DFT results

| formula | symmetry | system | theory | remark | bulk modulus [GPa] |
|---|---|---|---|---|---|
| Hf₃WTi₂ | P4/mmm, tetragonal | - | DFT (PBEsol) | - | 123 |
| Al₅Ni₆Si | Cmmm, orthorhombic | - | SevenNet-l3i5 (machine-learned potential) | - | 169 |
| NiRhLa₂B₂N₂ | P4̄m2, tetragonal | - | DFT (PBEsol) | - | 176 |
| In₂Al₄As₃Bi₃ | P3m1, trigonal | - | vdW-DF2 | - | 35 |
| HoNaRbKF₆ | P4₂/mmc, tetragonal | - | SevenNet-l3i5 (machine-learned potential) | - | 33 |
| Sr₂TeBr₂ | R3̄m, rhombohedral | - | rev-vdW-DF2 | - | 18 |
| PtHfGe | P6₃mc, hexagonal | - | PET-MAD-S 1.6 (machine-learned potential) | - | 153 |
| ZrPbN₂ | R3̄m, rhombohedral | - | DFT (r2SCAN) | - | 158 |
| Pt₅PdFe₃Mn | Pmm2, orthorhombic | - | DFT (r2SCAN) | not the ground state | 206 |
| Ti5Si | Cmmm | - | hybrid DFT (HSE06) | - | 136 |
| SnMoNbC | P3̄m1, trigonal | - | DFT (PBEsol) | - | 188 |
| CoTaSi | Pnma, orthorhombic | - | DFT (r2SCAN) | - | 253 |
| FeSc₂Mg | P4/mmm, tetragonal | - | HSE12s | - | 73 |
| PdRu₃Zr₂Si₂Ge | Amm2, orthorhombic | - | PET-OMat-S (machine-learned potential) | - | 186 |
| Sc2Pd3ZnSi4 | P-4m2 | - | MACE-MPA-0 (machine-learned potential) | - | 128 |
| KLiTlAs | R3m | - | PET-OMAD-S (machine-learned potential) | - | 21 |
| CaIn | Pm-3m | on the lattice of CaLi | HSE12s+SOC | - | 19 |
| SnAl₂CaO₆ | P3̄m1, trigonal | - | MACE-MPA-0+D3(BJ) (machine-learned potential) | - | 158 |
| SbSeCl | P6₃mc, hexagonal | - | HSE06+D3 | - | 19 |
| Pd₆TaSb | P4/mmm, tetragonal | - | DFT (PBEsol) | - | 194 |
| Al₂Pt₃Cu₃Ni₂ | Pm, monoclinic | - | EAM (force field) | doubtful: it relaxed to a cell whose proportions differ from the given one's by over 8% | 149 |
| AgPd₄W | Pmmm, orthorhombic | - | MACE-MPA-0 (machine-learned potential) | - | 163 |
| HfZr₄SiN₂ | P6̄m2, hexagonal | lattice fixed to that of Ti₄HfSiN₂ | DFT (PBEsol) | - | 311 |
| AuSrGe₃ | I4mm, tetragonal | - | DFT (PBEsol) | - | 75 |